Crystal	Space group	System	Method	Remark	Result	experiment
ZnSiPAs	R3m	(0001)-plane biaxial strain: -1%	DFT (PBEsol)	-	density of states at the Fermi energy 0.295 states/eV per atom; average electron speed at the Fermi level 4.481 10⁵ m/s	-
TiSiS2	Pmm2	-	r2SCAN meta-GGA	-	density of states at the Fermi energy 0.163 states/eV per atom; average electron speed at the Fermi level 3.957 10⁵ m/s	-
PtGe	F-43m	at 4 GPa	DFT (PBE)	-	density of states at the Fermi energy 0.408 states/eV per atom; average electron speed at the Fermi level 9.793 10⁵ m/s	-
Al7Mg	R-3m	with the lattice vectors of GaAl7	PBE+D3	-	density of states at the Fermi energy 0.358 states/eV per atom	-
NbVO4	Cmmm	-	SCAN	-	density of states at the Fermi energy 0.395 states/eV per atom; spin polarization ratio near the Fermi energy 80.29 %; maximum spin magnetic moment on a single atom 1.642 μ_B	-
Sn2NiPdAg4	P-4m2	strained +1.5% in shear between [001] and [110]	DFT (PBE)	doubtful	density of states at the Fermi energy 0.451 states/eV per atom	-
A15 PtMo3	Pm-3n	-	DFT-LDA	-	density of states at the Fermi energy 0.848 states/eV per atom	-
Mn4N	Pm-3m	-	r2SCAN+rVV10	-	density of states at the Fermi energy 0.922 states/eV per atom; spin polarization ratio near the Fermi energy -65.29 %; maximum spin magnetic moment on a single atom 3.914 μ_B	ordered moment = 3.85 μB (perovskite type, for Mn, Mn(e) site, antiparallel to Mn(f))
AlWNb	P-6m2	-	rev-vdW-DF2	-	density of states at the Fermi energy 0.671 states/eV per atom; average electron speed at the Fermi level 4.463 10⁵ m/s	-
ReSSe	-	free-standing 2D crystal	DFT (PBE)	-	density of states at the Fermi energy 0.749 states/eV per atom	-
TlInAsBr	Fmmm	+2% biaxial strain in the (100) plane	rVV10	-	density of states at the Fermi energy 0.183 states/eV per atom	-
Pb2IrMnY2	P-4m2	with the lattice vectors of Y2MnCoPb2	r2SCAN meta-GGA	-	density of states at the Fermi energy 0.537 states/eV per atom; spin polarization ratio near the Fermi energy 65.00 %; maximum spin magnetic moment on a single atom 3.966 μ_B	-